DFT results

compound & theory & remark & migration barrier of the Si_Al–V_Al complex in the [1-10] direction [eV] & migration barrier of the Si_Al–V_Al complex in the [11-3] direction [eV] & E_m^[1-10] (Si interstitial/interstitialcy) [eV] & E_m^[11-3] (Si interstitial/interstitialcy) [eV] \\
\hline
diffusion of Si along the Σ11 (332)[1-10] symmetric tilt GB in fcc Al & DFT-r2SCAN & this method missed its lab check & 0.64 & 0.92 & 0.54 & 1.23 \\